First-principles data

tetragonal PdO in P42/mmc; hybrid DFT (HSE06); computed band gap: 0.89 eV; vs experiment: band gap 1.0 eV
Ag3Pt in Pm-3m, no. 221, (111) biaxial strain, ε = +1%; DFT (r2SCAN); lowest q = 0 optical phonon frequency ν_opt (minus sign if imaginary): 106.5 1/cm
chalcopyrite SnCdAs2 in I-42d, no. 122, (110)-plane biaxial strain: +1.6%, cell clamped out of plane; DFT (r2SCAN); strain energy per atom: 5.674 meV per atom; direction-averaged in-plane stress σ_ip (positive for tension): 1.933 GPa
Al2CdBaSi in Imm2, no. 44; DFT (r2SCAN); density ρ: 4.670 g/cm3; mean nearest-neighbour distance: 2.805 Å; a: 4.626 Å; lattice constant b: 4.668 Å; c lattice constant: 10.93 Å; average distance from the Cd site to its 4 nearest neighbors: 2.746 Å
fluorite-type SrCl2 in Fm-3m, no. 225, (111) biaxial strain, ε = -2.4%; HSE03; computed lowest direct bandgap: 6.571 eV; vs experiment: unstrained SrCl2 (Fm-3m): band gap 7.5 eV
Al3P2As in Imm2, no. 44, (100) biaxial strain, ε = +1.5%; hybrid DFT (HSE06); computed lowest direct bandgap: 2.178 eV
In3AgAs2Se2 in P-4m2, no. 115; DFT-PBEsol; mean atomic volume: 27.8 A^3/atom
InCd2LiSe2S2 in Fmm2, no. 42; PET-OMat-S+D3(BJ) (machine-learned potential); lowest q = 0 optical phonon frequency ν_opt (minus sign if imaginary): 54.99 1/cm